Calculated properties

## CsInSb (C2/m)
r2SCAN+rVV10 results
energy above the hull (EAH): 0.0 meV/atom
cohesive energy per atom: 2.62 eV atom⁻¹
mass per unit volume: 5.47 g/cm^3
formation energy per atom including spin-orbit coupling: -0.548 eV atom⁻¹

## Mg4ZrZn5 (P4/mmm)
DFT-r2SCAN results
reflectivity at 450 nm: 70 %
reflectivity at 550 nm: 72 %
reflectivity at 633 nm: 74 %
reflectivity at 650 nm: 75 %